Crystal	Space group	Case	Theory	Result
Zr2Zn3	Cmcm	(001) surface, 6.3 Å film	r2SCAN+SOC	DOS near E<sub>F</sub> (about ±0.2 eV) 0.975 states/eV per atom
copper	R-3m	-	HSE06	DOS near E<sub>F</sub> (about ±0.2 eV) 0.235 states/eV per atom; mean Fermi velocity ⟨v<sub>F</sub>⟩ 13.15 10⁵ m/s